Calculated properties

PBEsol gives Ta$_3$Zr$_2$CN$_4$ in P3m1, trigonal an elastic stiffness c33 of 750.0 GPa, an elastic stiffness c44 of 130.4 GPa, a Poisson's ratio (Voigt–Reuss–Hill average) of 0.249, a speed of sound (longitudinal, polycrystalline) of 6.729 km s⁻¹, a shear sound speed (polycrystalline) of 3.889 km s⁻¹ and a Debye characteristic temperature from elastic data of 572.9 K.
AK13 predicts that Rb2CdSnTe4 in I-42m has a hole effective mass (harmonic mean over directions) of 1.094 m_0.